Calculated properties

crystal & functional & remark & static dielectric constant \\
\hline
amorphous Zn67Al33 oxide & r2SCAN & a learned potential made the glass & 11.4 \\